Computed values

At the r²SCAN-D4//ωB97X-D3(BJ) level, the gas-phase electron-impact dissociative ionization e + MoFCl4 → MoCl4⁺ + F + 2e (remark: not checked against measurements) shows a thermochemical threshold energy at 0 K of 12.20 eV. According to r²SCAN-D4//ωB97X-D3(BJ), the gas-phase dissociation SnMe3(NHMe) → SnMe2(NHMe) + CH3 (remark: not checked against measurements) has a bond dissociation energy at 0 K of 2.49 eV. At the harmonic transition-state theory on rev-vdW-DF2 level, the NH3* + O* → NH2* + OH* step on the (211) surface of Rh (remark: this method missed its lab check on barriers) shows a log10 of the backward rate constant in s⁻¹ (300 °C, per site at unit coverages) of 2.9. At the rev-vdW-DF2//r²SCAN+rVV10 level, the reaction Ru(chd)(CO)3 → Ru(CO)3* + chd* (Ru(chd)(CO)3 = tricarbonyl(1,3-cyclohexadiene)ruthenium) on bare copper(111) (0.88 nm² cell) (remark: not checked against measurements) shows a reaction energy (from the separated reactants to the adsorbed products, with the surface annealed) of -1.11 eV.